Calculated properties

Within r²SCAN, Re at the Σ9 (221)[1-10] symmetric tilt grain boundary in bcc Mo (one solute atom per 0.89 nm²) (remark: only its sign was checked against measurements) is found to have a ΔW_sep per solute atom (Rice-Wang), solute at the most stable site of either fracture surface, negative for embrittlement of 0.32 eV and a ΔW_sep (solute at its lowest-energy fracture-surface site) of 0.06 J/m².

Cu (fcc) sigma-9 (114)[1-10] symmetric tilt boundary containing S (one segregated atom for every 1.08 nm² of boundary) was studied in r²SCAN (remark: only its sign was checked against measurements), where its ΔW_sep per solute atom (Rice-Wang), solute at the most stable site of either fracture surface, negative for embrittlement equals -2.04 eV and its ΔW_sep (solute at its lowest-energy fracture-surface site) equals -0.30 J/m².